crystal; space group; method; Tr(κL)/3 at 300 K [W/(m·K)]; orientation-averaged phonon thermal conductivity at 300 K for isotopically pure material [W/(m·K)]
spinel CdIn2O4; Fd-3m; PET-MAD-S 1.6 (machine-learned potential); 12.65; 12.75